Al4As3Sb (Amm2), neutral As vacancy (site 1 of 2), 32-atom cell by GGA-PBE -> average outward breathing displacement of the defect's nearest neighbours -0.133 Å, largest displacement magnitude among host-lattice atoms 0.913 Å
InGa$_4$As$_4$Sb (R3m), (11$\bar{2}$0) face, 8.3 Å film by PBE+D3(BJ) -> electron affinity χ 3.78 eV
ScAlSb2 (R3m), (11-20) surface, 6.7 Å film by GGA-PBE (remark: doubtful: the cell's symmetry or starting geometry may have kept it from a lower structure) -> electron affinity χ 4.37 eV
ordered Hg$_{0.5}$Zn$_{0.5}$S (P3m1), neutral Hg antisite on the Zn site, 36-atom cell, from the pure elements by MACE-MPA-0+D3(BJ) (machine-learned potential) -> energy of formation 1.23 eV
Bi$_5$SbTe$_9$ (Cm) by PBE0@PBE -> calculated E$_g$ 1.21 eV
2H-silver, (10$\bar{1}$0) face, 12.3 Å film by GGA-PBEsol -> specific surface energy 1.02 J m-2 [experimental value: Ag (Fm-3m): mean surface energy = 1.14 J/m²]
HfZr$_2$Se$_6$ (R$\bar{3}$) by GGA-PBE -> calculated E$_g$^dir 1.112 eV
PdAsP (Cc) by GGA-PBE -> orientationally averaged effective hole mass (harmonic average) 0.579 m_0
SrCaTi$_2$O$_6$ (I$\bar{4}$2m) by r²SCAN (remark: doubtful: it includes the strain energy of another functional's geometry) -> enthalpy of formation -3.43 eV per atom
Ga$_3$As$_2$Sb (P3m1), S-for-Sb substitution (site 2 of 2), 1 in 6 by r²SCAN -> substitution energy E$_{sub}$ -0.45 eV
Sc$_2$InN$_3$ (Immm) by GGA-PBEsol -> calculated E$_g$ 1.07 eV
NaLiSb$_2$Se$_4$ (Cm), (0 1 0) face, 5.7 Å film by SCAN -> electron affinity χ 4.41 eV
Ni3Fe (I4/mmm), neutral Ni vacancy (site 1 of 2), 32-atom cell, Ni-rich by LAK (remark: doubtful: it includes the strain energy of another functional's geometry) -> energy of formation 1.19 eV
FeO (iron(II) oxide) (P4$_2$/mmc), (1 0 1) face, 7.4 Å film by GGA-PBE (remark: not the ground state) -> specific surface energy 0.51 J m-2
Zn3Si2GeP6 (P31m) by r²SCAN -> calculated E$_g$ 0.00 eV
NiAs-type SnCu, (11$\bar{2}$0) face, 6.2 Å film by GGA-PBE (remark: doubtful: it includes the strain energy of another functional's geometry) -> specific surface energy 0.80 J m-2